{"formula": "NaMgAlF₆", "sg": "P321", "xc": "PBE0", "net magnetization [μB per atom]": 0.00}
{"formula": "AgMnF₃", "sg": "Fddd", "xc": "r2SCAN+U", "remark": "the magnetic order is undecided", "net magnetization [μB per atom]": 1.00}